{"formula": "YLaGe3", "sg": "C2/c, No. 15", "case": "strontium incorporated on the yttrium sublattice, 1 in 6", "xc": "PBEsol", "density of states within about 0.4 eV of the Fermi level [states/eV per atom]": 0.520}
{"formula": "GaS", "sg": "R-3m", "case": "Cr substituting for S, 12.5% Cr", "xc": "r²SCAN+rVV10", "calculated gap between filled and empty levels [eV]": 0.000}
{"formula": "AlAuS2 (001)", "sg": "C2/c, No. 15", "case": "5.8 Å film", "xc": "rev-vdW-DF2", "ionization potential [eV]": 6.18}
{"formula": "In5NiPd6 (001)", "sg": "Immm, No. 71", "case": "6.5 Å film", "xc": "r2SCAN", "surface energy [J/m2]": 0.85}
{"formula": "Rh5VTi6 (010)", "sg": "Cmmm, No. 65", "case": "19.3 Å film", "xc": "HSE06", "calculated band gap [eV]": 0.00}
{"formula": "Cu2Ag7", "sg": "R-3, No. 148", "case": "neutral copper self-interstitial, 36-atom cell", "xc": "PBEsol", "remark": "doubtful", "density of states within about 0.4 eV of the Fermi level [states/eV per atom]": 0.244}
{"formula": "Sn2LiNaBr6", "sg": "R3, No. 146", "case": "neutral lithium antisite on the tin site (site 1 of 2), 30-atom cell", "xc": "HSE06", "calculated widest gap near the Fermi level [eV]": 2.229, "calculated gap between filled and empty levels [eV]": 0.362}
{"formula": "AlIn2Sc3", "sg": "P4/mmm, No. 123", "case": "neutral scandium monovacancy (next to 8 In and 4 Sc), 24-atom cell", "xc": "r2SCAN", "density of states within about 0.4 eV of the Fermi level [states/eV per atom]": 0.677}
{"formula": "Al2BiLaO6", "sg": "R3, No. 146", "case": "neutral bismuth antisite on the aluminum site (site 2 of 2), 40-atom cell, from the pure elements", "xc": "HSE06", "formation energy [eV]": 9.94}
{"formula": "Pd3Se", "sg": "Cmcm, No. 63", "xc": "PET-OMat-S (machine-learned potential)", "lowest optical phonon at the zone centre (negative if imaginary) [cm⁻¹]": 61.48}
{"formula": "GeSi5N8", "sg": "I-4, No. 82", "case": "neutral nitrogen self-interstitial, 28-atom cell", "xc": "r²SCAN+rVV10", "calculated gap between filled and empty levels [eV]": 0.928}
{"formula": "MnMg2I6", "sg": "P-31m, No. 162", "xc": "r²SCAN+rVV10", "bulk modulus [GPa]": 19}
{"formula": "GeO2 (100)", "sg": "Pnma, No. 62", "case": "4.8 Å film", "xc": "PBEsol", "ionization potential [eV]": 7.37}
{"formula": "Sn4NiIr (101)", "sg": "P4/mmm, No. 123", "case": "7.2 Å film", "xc": "r2SCAN", "mean distance to the nearest neighbour [Å]": 2.680, "distance between the film's outermost nuclei [Å]": 5.442, "shortest distance between two atoms [Å]": 2.640}
{"formula": "Bi2AcLi3", "sg": "P-3m1, No. 164", "xc": "PET-MAD-S 1.6 (machine-learned potential)", "lowest optical phonon at the zone centre (negative if imaginary) [cm⁻¹]": 59.19}
{"formula": "Pd2RbF5", "sg": "Imma, No. 74", "case": "neutral rubidium monovacancy, 32-atom cell", "xc": "r²SCAN+SOC", "density of states within about 0.4 eV of the Fermi level [states/eV per atom]": 0.498}
{"formula": "KVCl6", "sg": "F-43m", "xc": "r2SCAN", "formation energy [eV/atom]": -1.46}
{"formula": "CuPd5Mn2", "sg": "I4/mmm, No. 139", "case": "nickel incorporated on the copper sublattice, 1 in 4", "xc": "HSE06", "density of states within about 0.4 eV of the Fermi level [states/eV per atom]": 0.363, "spin polarisation near the Fermi level [%]": -21.44, "net spin moment of the cell [μB]": 39.81, "largest spin moment on one atom [μB]": 4.471}
{"formula": "PtScMg (001)", "sg": "Pnma, No. 62", "case": "8.3 Å film", "xc": "PBEsol", "surface energy [J/m2]": 1.34}
{"formula": "Ti3HfS2Se4Te2", "sg": "Cm, No. 8", "xc": "rev-vdW-DF2", "formation energy [eV/atom]": -1.15}
{"formula": "Ta3MgB8", "sg": "P6/mmm, No. 191", "case": "calcium incorporated on the magnesium sublattice, 1 in 4", "xc": "HSE06", "substitution energy [eV]": -0.41}
{"formula": "CoNbGe (010)", "sg": "Pnma, No. 62", "case": "7.4 Å film", "xc": "HSE06", "work function [eV]": 4.58}
{"formula": "Zr2Hf4C3O2", "sg": "C2, No. 5", "xc": "HSE06", "calculated band gap [eV]": 0.00}
{"formula": "hcp Ti", "case": "chromium on a lattice site, 1 in 36", "xc": "HSE06", "density of states within about 0.4 eV of the Fermi level [states/eV per atom]": 0.667, "spin polarisation near the Fermi level [%]": -0.11, "net spin moment of the cell [μB]": 1.899, "largest spin moment on one atom [μB]": 3.630}
{"formula": "L12 Pt3Cr", "case": "niobium incorporated on the platinum sublattice, 1 in 24", "xc": "PBEsol", "density of states within about 0.4 eV of the Fermi level [states/eV per atom]": 1.020, "spin polarisation near the Fermi level [%]": 52.63, "net spin moment of the cell [μB]": 21.71, "largest spin moment on one atom [μB]": 2.813}
{"formula": "hexagonal La2O2S", "sg": "P-3m1, No. 164", "case": "arsenic incorporated on the sulfur sublattice, under +3% of biaxial strain in the (0001) plane, 16.7% As", "xc": "HSE06", "net spin moment of the cell [μB]": 1, "largest spin moment on one atom [μB]": 0.351}
{"formula": "Al2Zn2Au5", "sg": "C2/m, No. 12", "xc": "PBEsol", "lowest optical phonon at the zone centre (negative if imaginary) [cm⁻¹]": 31.68}
{"formula": "Zn7Pd2Sc3", "sg": "C2/m, No. 12", "case": "neutral scandium antisite on the zinc site (site 2 of 3), 36-atom cell", "xc": "r²SCAN+SOC", "density of states within about 0.4 eV of the Fermi level [states/eV per atom]": 0.678}
{"formula": "AgAu4Nb", "sg": "P4/mmm, No. 123", "case": "neutral gold monovacancy (next to 8 Au and 4 Nb), 24-atom cell", "xc": "r2SCAN", "mean outward shift of the defect site's first shell of neighbours [Å]": -0.041, "largest shift of a host atom [Å]": 0.073}
{"formula": "Fr2PtTe2", "sg": "Immm", "case": "neutral Fr interstitial, 35-atom cell, from the pure elements", "xc": "HSE06", "remark": "doubtful: it includes the strain energy of another functional's geometry", "formation energy [eV]": 2.20}
{"formula": "Rb5ClI4 (001)", "sg": "Immm, No. 71", "case": "12.7 Å film", "xc": "WC", "calculated band gap [eV]": 3.42}
{"formula": "Nb3TaHf4N8", "sg": "Pm, No. 6", "case": "tungsten incorporated on the hafnium sublattice (site 3 of 4), 1 in 8", "xc": "SG4", "density of states within about 0.4 eV of the Fermi level [states/eV per atom]": 0.270}